Computed values

formula; space group; case; functional; remark; result
GaB2N2P; P3m1; at a pressure of 5 GPa; HSE06@PBE; -; computed band gap 1.31 eV
Mn3InC; Pm-3m; -; PBE; doubtful; formation enthalpy -0.02 eV atom⁻¹
Mn2RbO3; R-3m; -; PBE+U; -; computed E_CBM − E_VBM over the mesh k-points only (may exceed the true Eg, taken as 0 if below 0.1 eV) 0.20 eV
ordered GaTe0.5Se0.5; P-6m2; uniaxial strain ∥ [1-100]: +1.6%; PBE+D3(BJ); without LO-TO splitting; highest Γ-point phonon frequency 291 1/cm